First-principles data

## c-trizirconium tetranitride
r2SCAN results
formation energy: -1.75 eV/atom